r2SCAN run on Mo3V2Nb2 (space group C2/m) finished: ΔE_f = -0.07 eV/atom
r2SCAN run on CoWP8 (space group P-31c) finished: n(W 5d) per atom summed over filled states = 5.3, centroid of the occupied W 5d PDOS (E_F = 0) = -2.83 eV, n(Co 3d) per atom summed over filled states = 7.9, centroid of the occupied Co 3d PDOS (E_F = 0) = -2.52 eV, n(P 3p) per atom summed over filled states = 3.4, centroid of the occupied P 3p PDOS (E_F = 0) = -5.06 eV
r2SCAN run on Sn4AgMg3Ba2 (space group P-4m2) finished: imaginary dielectric function ε_2 (interband only) at 3 eV = 17, imaginary dielectric function ε_2 (interband only) at 5 eV = 4.8
r2SCAN+rVV10 run on ZrSr2Te4 (space group Pbam) finished: m_e* = 0.61 m_0